Within r²SCAN, the (101) surface plane of bct Sn [I4/mmm] (d_slab = 15.4 Å) is found to have a mean nearest-neighbour distance of 3.192 Å, a z_max − z_min of the slab's atomic positions of 12.38 Å and a closest atom–atom distance of 3.148 Å.
Within GGA-PBEsol, hexagonal Co3Al [P-6m2] is found to have a net magnetic moment μ of 0.98 Bohr magnetons per atom.
Li at the Ta position in hexagonal Ta2N [P-31m] (substitution level 1/18) was studied in BEEF-vdW, where its average DOS within approximately ±0.4 eV of the Fermi level equals 0.334 states/eV per atom.
The (100) surface plane of tetragonal YIrPtSi2 [P4/nmm] (d_slab = 4.1 Å) was studied in GGA-PBEsol, where its surface energy equals 1.91 J/m².